DFT results

low-density non-crystalline InGaZnO4 (mass density 5.53 g/cm³), O atom (bonded to 1 Ga and 3 Zn; 3.15 Å from the defect) at interstitial H (charge -1; as a hydroxyl; nearest metals Zn at 2.5 Å, Zn at 2.5 Å, Zn at 2.7 Å, Zn at 3.2 Å and Zn at 3.6 Å) by LAK on r²SCAN geometries (remark: such values missed their lab check; a learned potential made the glass; it may ionize in a larger cell; metals trap two of the electrons, and in HSE06 such forms are almost never as stable as charge +1; includes a lasting rearrangement of the glass) -> C_Q(¹⁷O) -2.37 MHz